Within LAK ΔSCF on r2SCAN geometries, a Zn atom (with a share of the trapped electrons; neighbours O at 1.96 and 2.01 Å; nearest metal Ga at 2.51 Å; 1.53 Å from the defect) at an O vacancy (charge 0; the missing O was bonded to 1 In, 2 Ga and 1 Zn; nearest metals Zn at 1.5 Å, Ga at 1.7 Å, Ga at 2.3 Å, In at 2.4 Å and Ga at 3.7 Å) in reduced-density amorphous InGaZnO4 (ρ = 5.53 g cm⁻³) (remark: not checked against measurements; a learned potential made the glass) is found to have a Zn 2p BE shift vs. mean Zn BE of the defect-free film of 0.18 eV.
the H2O/2OH defect from one additional water molecule in amorphous In-Ga-Zn-O (cation composition 3:1:1) (at a site beside a void where it rests at charge 0 as a whole molecule, with O bonded to In at 2.33 Å, In at 2.59 Å) was studied in HSE06 (remark: a learned potential made the glass; not checked against measurements, and a related check on crystals missed; one site in one model), where its energy change on splitting the molecule into two hydroxyl groups equals 0.00 eV.
The Ag_{Si}–H_{i} pair in Si (charge -1, spin 1/2, about Cs symmetry, nucleus: Si with 3 Si at 2.32 to 2.36 Å and 1 Ag at 2.46 Å, with the most spin, mean of 2 alike) was studied in r2SCAN on HSE06 geometries (remark: not fully relaxed), where its Voronoi atomic spin population ρ equals 0.202 electrons.
the elementary step NiF2* → NiF* + F* at the Ni/Si-terminated (111) surface of NiSi was studied in RPBE//rev-vdW-DF2 (remark: the saddle has no imaginary mode on a rigid slab; the surface itself rearranges; the barrier may be too low, as DFT didn't follow the whole path), where its E_TS − E_IS, with the adsorbed reactant as initial state equals 0.06 eV.
Within r2SCAN + a Boltzmann size-effect model, TiAl3-type Ni3Ta ((110) single crystal, in-plane transport perpendicular to [1-11], fully diffuse surface scattering (p = 0)) (remark: not checked against measurements; its bulk resistivity comes from a calculation that missed its lab check) is found to have a film resistivity ρ at t = 5 nm, T = 295 K of 25.6 uOhm cm, a film resistivity ρ at t = 10 nm, T = 295 K of 18.0 uOhm cm and a film resistivity ρ at t = 20 nm, T = 295 K of 13.7 uOhm cm.
Within rev-vdW-DF2, one silver atom replacing aluminum in the uppermost plane of the aluminum-terminated (001) face of theta-CuAl2 is found to have a h_Ag above the clean-surface top atomic plane of 0.38 Å, an off-centre displacement of the silver atom of 0.57 Å, a nearest-neighbor Ag–Cu distance of 2.64 Å, a nearest-neighbor Ag–Al distance of 2.65 Å, a net Bader charge of Ag of -0.51 e and a maximum host-atom displacement Δr_max of 0.43 Å.
Within r2SCAN on r2SCAN+rVV10 geometries, an O atom (bonded to C and Si, and to Hf of the surface) of intact adsorbed SiMe3(OMe) on amorphous HfO2 with 6.7 OH per nm² (coverage 0.84 per nm²) (remark: one small patch, and a learned potential made the glass) is found to have a Bader charge on O in the ground state of -1.38 e, a Bader charge on core-ionised O, counting the hole's positive charge of -0.80 e and an adsorbate Bader electron gain in the core-hole state (overstates charge transfer) of 0.12.
the formation of O⁺ and SeOCl by cleavage of the rearranged molecular ion SeO2Cl⁺ in the gas phase was studied in ωB97M-V//ωB97X-D3(BJ) (remark: not checked against measurements), where its dissociation energy at 0 K equals 6.50 eV.
Within HSE06 on r2SCAN geometries, the metal with the most spin at an O vacancy (charge +1) in amorphous phase of In-Ga-Zn-O with 1:1:2 cation stoichiometry (remark: not checked against measurements; a learned potential made the glass; this method's Ga and In couplings were 30 to 70% too small in two measured radicals; the isotropic part lacks core polarization; such forms are almost never the stable ones; some sites may ionize in a larger cell; some sites aren't minima in HSE06) is found to have an isotropic ⁶⁹Ga hyperfine coupling (mean over 17 sites where that is Ga) of 1359 MHz, an isotropic ⁶⁹Ga hyperfine coupling (lowest of 17 sites where that is Ga) of 743 MHz, an isotropic ⁶⁹Ga hyperfine coupling (highest of 17 sites where that is Ga) of 2078 MHz and a scatter (1σ) of the isotropic ⁶⁹Ga hyperfine coupling (over 17 sites where that is Ga) of 420 MHz.
Within rev-vdW-DF2, the reaction TiF4* + Si* → TiF3* + SiF* on Si-terminated C49-TiSi2(021) (axes a < c < b) (remark: DFT didn't follow the whole path) is found to have a Ti-F separation at the saddle point for the dissociating bond of 1.91 Å, a length of the forming F-Si bond in the transition state of 2.05 Å, a magnitude of the TS imaginary frequency with the slab atoms held fixed of 112 cm-1, a Q_ads^TS (Bader, net) of -0.22 e and an E_ZPE(TS) − E_ZPE(IS) of -0.03 eV.
Within detailed balance with unit sticking on r2SCAN+rVV10//rev-vdW-DF2, Si-terminated IrSi(011) slab (axes b < a < c) carrying adsorbed HI (remark: the same calculation in rev-vdW-DF2 missed its lab check on binding energies; some starts fell apart, so it may be short-lived) is found to have a log10 of the rate constant for desorption in s⁻¹ at 200 °C of 10.1, a log10 of the rate constant for desorption in s⁻¹ at 300 °C of 10.8 and a log10 of the rate constant for desorption in s⁻¹ at 400 °C of 11.3.
O at the coincidence interface of Ir(111) with Al-terminated α-Al2O3(0001) (one solute atom per 0.77 nm², matched at 3:1 surface cells, rotated by 30°, Al2O3 strained by -1.1% and -1.1%) was studied in r2SCAN (remark: not checked against measurements; an idealized interface, with no sites tried inside the Al2O3; the cell's two interfaces act on each other across the thin layer), where its ΔE_seg (free surface) for a solute moving from a bulk Ir substitutional site onto the Al2O3 fracture surface, negative if bound equals -0.99 eV.
Within CCSD(T)//ωB97X-D3(BJ), gaseous TeCl3 (name: tellurium trichloride) is found to have an electron affinity (adiabatic) of 3.79 eV.
Within ωB97X-D3(BJ), the transition structure for formation of Nb(CH3)Cl4 and Al(CH3)2Cl via gas-phase ligand exchange of NbCl5 with Al(CH3)3 (S = 0 pathway, step 2 of 2) is found to have an Al-Cl bond distance (bond that forms during the reaction) of 2.17 Å and a MBO of the Al–Cl bond that forms in the reaction of 0.86.
Within a mean-field microkinetic model on r2SCAN+rVV10//rev-vdW-DF2 (worse than guessing on published processes), ruthenium thermal ALD on the Ru(0001) surface by alternating RuF5 and N2H4 pulses (doses: 10 Pa for 2 s then 100 Pa for 10 s, with 5 s purges) (remark: this model missed its lab check; self-limited growth; may be a numerical spike; the outcome rests on a by-product's vapour pressure, which is very unsure) is found to have a net areal density of Ru atoms added per cycle at 200 °C of 1.7 atoms/nm².
A Zn atom (bonded to 4 O; 3.57 Å from the defect) at an O vacancy (charge 0; the missing O was bonded to 1 In, 2 Ga and 1 Zn; nearest metals Ga at 1.7 Å, Ga at 1.7 Å, Zn at 1.8 Å, In at 2.7 Å and Ga at 3.2 Å) in amorphous phase of In-Ga-Zn-O with 1:3:6 cation stoichiometry was studied in r2SCAN (remark: such values missed their lab check; a learned potential made the glass), where its C_Q(⁶⁷Zn) equals 42.2 MHz and its quadrupolar asymmetry equals 0.59.
Within PBEsol, zinc blende GaN with La on 25% of the cation sites (stress-free, one quasi-random Ga36La12N48 cell) (remark: not checked against measurements; sensitive to the k-mesh or electronic state) is found to have an energy relative to the wurtzite-type (B4) structure of 68.7 meV per formula unit.
Within LDA, cation-codoped polar orthorhombic Hf0.5Zr0.5O2 containing In (12.5% of cation sites) and Nb (12.5% of cation sites) (0 GPa, one Hf12Zr12In4Nb4O64 quasirandom supercell, spatially uniform +P to −P switching, cross-plane oxygen motion through Pbcm) (remark: not checked against measurements) is found to have a ferroelectric switching barrier of 130.4 meV per formula unit, a reaction energy of polarization switching, E_final − E_initial, without dopant rearrangement of 2.0 meV per formula unit and a P_sp (half the switching charge along c) of 66.9 μC/cm2.
Te-site N2 substitutional in a freestanding trigonal-prismatic (2H) MoTe2 monolayer was studied in rev-vdW-DF2 (remark: not checked against measurements), where its E^f[D^0] with N2 gas and solid Te as reservoirs equals 2.37 eV.
Al on N's site in wurtzite AlN (space group P63mc) (charge -1, spin 1/2, about Cs symmetry, nucleus: Al with 3 N at 1.87 to 1.91 Å and 1 Al at 2.27 Å, 2.27 Å from the atom with the most spin, mean of 2 alike) was studied in HSE06 (remark: the isotropic part lacks core polarization), where its a_iso(²⁷Al) equals 223 MHz and its ²⁷Al anisotropic hyperfine constant b (A∥ = a + 2b) equals 22.3 MHz.
AlCl3 adsorbed on TiN(111), with a full layer of O in the places of the next N, and H on one O in three (coverage 1.08 per nm², intact) was studied in vdW-DF2 (remark: not checked against measurements; an idealized termination; counts from the monomer, though the vapour can be largely dimers), where its adsorption energy, defined as E(adsorbate/surface) − E(surface) − E(free adsorbate) equals -2.06 eV.
Within transition-state theory on HSE06-D3(BJ)//r2SCAN+rVV10, the reaction [CHO2]* + Mo(CO)6 → [CHO2]Mo(CO)5* + CO at a full inhibitor layer of HCOOH (bound by HCOOH + OH* → CHO2* + H2O; 4.5 per nm²) on a-Al2O3 with a surface OH coverage of 7.2 per nm² (1.11 nm² surface unit cell, gas-phase pressure of 10 Pa) (remark: not checked against measurements; one patch of a glass that a learned potential made; the slab has a lower form; with estimated vibrations) is found to have an E_a(from adsorbed state, 250 °C) in the Arrhenius rate law of 1.36 eV, a lg(k/s⁻¹) for the reaction starting from the adsorbed state, 250 °C of -0.4, a base-10 logarithm of the reverse rate coefficient in s⁻¹ at 250 °C of 6.6 and a log10 of the reactive sticking probability at 250 °C of -11.7.
Within a collision-limit estimate on PBE0-D3(BJ), the gas-phase reaction TaF4(OEt) → TaF4 + OEt (remark: not checked against measurements) is found to have a common logarithm of an upper bound on the high-pressure-limit rate constant in s⁻¹ at 200 °C of -27.6, a common logarithm of an upper bound on the high-pressure-limit rate constant in s⁻¹ at 300 °C of -19.3 and a common logarithm of an upper bound on the high-pressure-limit rate constant in s⁻¹ at 400 °C of -13.5.
gaseous [ZrF4]2 was studied in PBE0-D3(BJ), where its min. d(Zr-F) (central atom–ligand) equals 1.883 Å, its r_max(Zr–F), central atom to ligand equals 2.205 Å, its q_IAO of the central Zr equals 1.96 e, its q(Zr) of the central atom from Bader analysis equals 2.82 e and its interatomic distance between the two central atoms equals 3.535 Å.